DFT results

compound & space group & case & method & remark & result \\
\hline
ordered Hf₀.₅Zr₀.₅O₂ & #4 & Ca at the Zr position (Ca_Zr), an ordered alloy & DD-RSH-CAM & a further charge may be stable & highest stable charge state 0.00 e; lower end of the stable charge-state range -2 e \\
aqueous Ta-O scission with H₃PO₄ as the etching species (TaO(OH)₂-OTaO(OH)₂ cluster for Ta₂O₅) & - & 4 further explicit waters, etchant at 1 mol/L, a path on which the metal first binds the new group & PBE0-D3(BJ)/SMD//B3LYP-D4 & this method missed its lab check; the metal has fewer neighbors than in many solids, so may react far more easily than its film; the metal may hold too few waters; ωB97M-V's barriers on metals are below measured ones; forms with a further bridge, which can be much lower, were left out & Gibbs free energy barrier at 25 °C (largest rise from the reactants or any preceding minimum) 56.1 kJ/mol; log10 k (Eyring, per bond, k in s⁻¹, 25 °C, 1 M etchant) 3.0 \\
adsorbed manganese cluster of 3 atoms on clean RuO₂(110) & - & lowest form found, unreacted with the surface & DFT-PBEsol & the same calculation in r2SCAN+rVV10 missed its lab check; a much lower form may have been missed; rests on an intact structure that is metastable against reacting with the surface; the slab's magnetism may be an artefact; its magnetic state differs between methods & island binding energy per atom with respect to well-separated adatoms (> 0 if bound) 0.13 eV; energy required to detach a single atom from the cluster onto the bare surface as an isolated adatom 0.16 eV; energy released per atom on forming the adsorbed cluster from free gas-phase atoms (positive if exothermic) 4.09 eV \\
monoclinic HfO₂ & - & defect pair of W at the Hf position and a vacant Hf site (W_Hf–Va_Hf), charge -3, spin 1/2, about C1 symmetry, nucleus: O with 1 W at 1.85 Å and 1 Hf at 2.01 Å, 1.85 Å from the atom with the most spin & r²SCAN on HSE06 geometries & the sign means little, as η is near 1 & nuclear quadrupole coupling constant of ¹⁷O 2.65 MHz \\